{"compound": "Ga₇P₆As", "space_group": "R3", "system": "neutral gallium-site vacancy (site 1 of 3), 28-atom supercell, elemental reference states", "method": "r2SCAN+D3(BJ)", "remark": "doubtful: it includes the strain energy of another functional's geometry", "formation enthalpy [eV]": 4.92}
{"compound": "In4NP3", "space_group": "P3m1", "system": "neutral P vacancy (site 1 of 3), 32-atom cell, from the pure elements", "method": "PET-OMAD-S+D3(BJ) (machine-learned potential)", "formation enthalpy [eV]": 1.85}
{"compound": "Mo₂SSe₂Te", "space_group": "P-6m2", "system": "neutral sulfur-site vacancy, 36-atom supercell, elemental reference states", "method": "rVV10", "remark": "doubtful", "formation enthalpy [eV]": 3.35}
{"compound": "Ba2Au3Sn4Ge", "space_group": "P-4m2", "system": "neutral Ba vacancy, 30-atom cell, from the pure elements", "method": "SevenNet-0 (machine-learned potential)", "formation enthalpy [eV]": 2.63}
{"compound": "NpNa₅O₆", "space_group": "C2/m", "system": "neutral sodium-site vacancy (site 2 of 3), 36-atom supercell, elemental reference states", "method": "PET-OMat-S (machine-learned potential)", "formation enthalpy [eV]": 3.41}
{"compound": "MoV₂TiN₄", "space_group": "P3m1", "system": "neutral molybdenum-site vacancy, 32-atom supercell, elemental reference states", "method": "MS-PBEl", "remark": "doubtful: it includes the strain energy of another functional's geometry", "formation enthalpy [eV]": 2.51}
{"compound": "Rh₃MgB", "space_group": "Pm-3m", "system": "neutral interstitial boron, 35-atom supercell, elemental reference states", "method": "mBEEF", "remark": "doubtful: it includes the strain energy of another functional's geometry", "formation enthalpy [eV]": -0.52}
{"compound": "MgCdZn2Se4", "space_group": "P3m1", "system": "neutral Cd-on-Mg antisite, 32-atom cell, from the pure elements", "method": "DFT-LDA", "remark": "doubtful: it includes the strain energy of another functional's geometry", "formation enthalpy [eV]": 1.24}